First-principles data

ωB97X-D3(BJ) run on reaction Rh(acac) + HBr → RhH(acac)Br in the gas phase, acac: acetylacetonate (remark: a ground state's spin is unsure) finished: net charge on the Rh atom in reactant 1 by Hirshfeld partitioning = 0.36 e
ωB97X-D3(BJ) run on formation of RhH(GeH3)Cl(CO)2 from RhCl(CO)2 and GeH4 by gas-phase oxidative addition finished: net charge on the Rh atom in reactant 1 by Hirshfeld partitioning = 0.27 e, length of the reacting Ge–H bond in the second reactant = 1.53 Å, Ge–H Mayer bond order in the second reactant (reacting bond) = 0.96, Hirshfeld partial charge on the Ge atom of the second reactant = 0.24 e